{"compound": "H_1 on Cu(111)", "method": "transition-state theory on RPBE with r2SCAN+rVV10's prefactor", "remark": "the same calculation in r2SCAN+rVV10 missed its lab check on barriers", "hopping rate per path in the easiest direction at 25 °C [s⁻¹]": 1.2e+11, "hopping rate per path in the easiest direction at 100 °C [s⁻¹]": 3.2e+11}